Compound; Space group; Case; Theory; Remark; Mean electron effective mass [m_e]; lab value
Ge3Si13; Cm, No. 8; biaxial ε_∥ = +0.8%, (001) plane; DFT-PBE; -; 0.28; -
InGa3Se4; P3m1, No. 156; -; PBE+D3(BJ); -; 0.09; -
ScAlGaN3; Cm, No. 8; -; DFT-PBEsol; -; 0.27; -
AlGaMgO4; R3m, No. 160; pressure: 3 GPa; DFT-r2SCAN; -; 0.34; -
Mg3Zn5S8; Pm, No. 6; +2% biaxial strain parallel to (100), zero out-of-plane strain; DFT-r2SCAN; -; 0.21; -
cubic tricesium antimonide; Fm-3m, No. 225; -3% [110] uniaxial strain, lateral dimensions fixed; DFT-r2SCAN; -; 0.29; -
Cd2Zr2P3Cl3; C2/m; -; r2SCAN+D3(BJ); -; 0.87; -
Sc5In3N8; Pmm2, No. 25; +2.4% strain applied along the [010] axis; DFT-r2SCAN; -; 0.37; -
tetragonal germanium disulphide; I-42d, No. 122; biaxial ε_∥ = -1.5%, (110) plane; DFT (LDA); -; 0.63; -
titanium(IV) oxide-B; -; -; DFT (LDA); -; 1.88; TiO2 (anatase, I41/amd): electron mass = 1 m_e (single crystal)
molybdenum(IV) telluride (MoTe2); -; sheet; DFT-PBE; doubtful; 0.59; -
Ce3ZrO8; C2/c, No. 15; -; DFT-PBEsol; doubtful; 7.30; -
WMoTe4; P-6m2, No. 187; -; r2SCAN+rVV10; -; 0.46; -
MgZn2O3; P3m1, No. 156; pressure: 8 GPa; rev-vdW-DF2; -; 0.22; -
Ga4Al4NP7; Cm, No. 8; -; DFT-PBE; doubtful: the gap is so narrow that the bands may be inverted; 0.16; -
Ba2SnGeS4; -; sheet; DFT-PBE; -; 0.30; -
hafnium titanate (HfTiO4); Pmmm, No. 47; -; rSCAN; -; 0.94; -
LaYAl2O6; I-42m, No. 121; -4.5% strain applied along the [001] axis; DFT-PBEsol; -; 0.62; -
BaCaHfTiO6; F-43m, No. 216; -; RPBE; -; 0.70; -
InGaS3; Cm, No. 8; biaxial ε_∥ = +1.5%, (010) plane; DFT (LDA); -; 0.16; -
Zn2SSe; P3m1, No. 156; biaxial ε_∥ = +0.75%, (0001) plane; DFT (LDA); -; 0.14; -
Sc2InAlN4; Pmmm, No. 47; pressure: 20 GPa; DFT-r2SCAN; -; 0.31; -
CsHgSbSe3; Cmc21; +2% biaxial strain in the (100) plane; DFT (LDA); -; 0.21; -
RbVBr3; P63/mmc; -; DFT-PBE; doubtful; 1.13; -